DFT results

crystal & space group & system & method & remark & density of states within about 0.4 eV of the Fermi energy [states/eV per atom] \\
\hline
CdMg4SeTe4 & R-3m & neutral Te vacancy (next to 3 Cd and 3 Mg), 30-atom cell & rev-vdW-DF2 & - & 0.128 \\
TaNb$_{3}$V$_{2}$C$_{6}$ & C2/m & - & r²SCAN & - & 0.401 \\
PdSeS & P21/c & - & GGA-PBE & - & 0.251 \\
CaInAl$_{2}$As & P3m1 & Pb$_{\mathrm{Al}}$ defect (4-fold site), 1 out of 12 & GGA-PBE & - & 0.396 \\
Ru2PSb & Pmn21 & Se substituting for P, 25% Se & GGA-PBEsol & doubtful: the average over energy may be far from the value at the Fermi level itself, and can even change the other way & 0.623 \\
Lu$_{4}$Se$_{3}$S & Pm$\bar{3}$m & - & PBEsol+D3(BJ) & - & 0.443 \\
ZrVC$_{2}$ & P4/mmm & neutral v$_{\mathrm{C}}$ defect (next to 4 V and 2 Zr), biaxially strained by +1.5% in the (001) plane, cell of 32 atoms & GGA-PBE & - & 0.394 \\
W$_{3}$MoGeSi$_{7}$ & Cm & - & rev-vdW-DF2 & - & 0.142 \\